The (110) facet of intermetallic Ti3WIr2 (Cmmm) (Ti-terminated, with W beneath) was studied in r²SCAN, where its work function equals 3.98 eV.

Within r²SCAN, the (114) facet of iron cobalt silicide Fe3Co4Si (I4/mmm) (Fe3Co4Si-terminated, with Fe3Co4Si beneath) is found to have a work function of 4.85 eV.

The (101) surface of RuN2 (Pnnm) (ending in N over Ru) was studied in r²SCAN, where its work function equals 3.90 eV.

Within r²SCAN, the (010) surface of Ir3Si5 (P21/c) (ending in Si over half a plane of Ir2Si2 and 2 Ir) is found to have a work function of 4.81 eV.

Within r²SCAN, the (001) facet of scandium zirconium oxide Sc4ZrO (C2/c) (Zr-terminated, with Sc beneath) is found to have a work function of 3.18 eV.

Within r²SCAN, the (111) facet of L21 GaHfNi2 (terminated by half a layer of Ga, with Ni beneath) is found to have a work function of 4.87 eV.

The (10-2) facet of calcium niobium oxide Ca3NbO6 (P2_1/c) (terminated by half a layer of Ca, with O beneath) was studied in r²SCAN, where its work function equals 4.32 eV.

The (010) surface of CaRuO3 (Pnma) (ending in O over Ru) was studied in r²SCAN, where its work function equals 4.83 eV.

Within r²SCAN, the (101) facet of yttrium iron boride YFe2B2 (I4/mmm) (terminated by half a layer of Y, with Fe beneath) is found to have a work function of 3.20 eV.

The (001) facet of intermetallic Sc3In2Ga (P4/mmm) (Sc-terminated, with Ga beneath) was studied in r²SCAN, where its work function equals 3.77 eV.

Within r2SCAN+rVV10, the (011) facet of lanthanum zinc oxide La3ZnO (Imma) (O-terminated, with La beneath) is found to have a work function of 3.12 eV.

The (01-12) facet of intermetallic Ba2Sr6Ca3 (R-3m) (Ca-terminated, with Sr beneath) was studied in r²SCAN, where its work function equals 2.60 eV.